## trigonal hafnium titanium tin carbide (HfTi3Sn2C6) (P3m1)
DFT-LDA results
calculated electronic band gap: 0.91 eV